Computed values

r2SCAN molecular dynamics predicts that the recoil ejection of SiO from the surface of Si0.5Ge0.5(100)-(2×1) with one H on each dimer atom, then O added at 6.5 per nm² (kick along the outward normal to the group SiO as a whole with ligands that it shared with its neighbours, which has 2 Si-Si, 1 Si-Ge and 1 O-Si bonds to the surface and whose Si lies 3.56 Å below the highest atom, 1.22 nm² cell at 0 K, one trajectory after a recoil of 11.18 eV) has a rise of the SiO (at 88.03 fs) of 3.53 Å, a rise of the SiO (at 106.03 fs) of 4.03 Å, a rise of the SiO (at 125.53 fs) of 4.51 Å, a rise of the SiO (at 148.03 fs) of 5.01 Å and a rise of the SiO (at 172.03 fs) of 5.53 Å.